Computed values

r2SCAN run on LaPtNbO6 [P-1] finished: magnetic moment = 0.00 μB per atom
HSEsol run on (NO2)Zr4(NO3)(PO4)(SO4)F11 [P1] finished: formation energy = -2.57 eV per atom
r2SCAN run on LaGa₃O₃ [R3m, No. 160] finished: volume = 17.0 Å³ per atom
r2SCAN run on Pb₂OsO₄ [P4₂/mbc, No. 135] finished: largest atomic moment = 0.92 μB, magnetisation = 0.00 T, lead of parallel spins over the best other order = -65 meV per magnetic atom
PBEsol+DMFT at 600 K with a fixed double counting, paramagnetic run on Mg₃TiPd₂ [Fd-3m, No. 227], double counting: fixed, kelvin: 600 finished: paramagnet's gap by DMFT = 0.0 eV, mass enhancement by DMFT = 1.20, electronic heat capacity coefficient γ by DMFT, per formula unit = 10.5 mJ/(mol K²), paramagnet's largest lasting local moment along one axis by DMFT = 0.31 μB, largest instantaneous local moment along one axis by DMFT = 1.73 μB
r2SCAN run on MnZrNbN₂ [P4/nmm, No. 129] finished: density = 7.40 g/cm³, energy above competing phases = 83 meV/atom, cohesive energy = 6.22 eV/atom, states at Fermi level = 0.31 per eV per atom
r2SCAN+U run on CuFeRh2O5 [P63/mmc] finished: volume = 11.3 Å³ per atom
r2SCAN run on lithium aluminum hydride [P2/c, No. 13] (remark: the crystal is unstable) finished: energy to give off H2 = 0.17 eV per molecule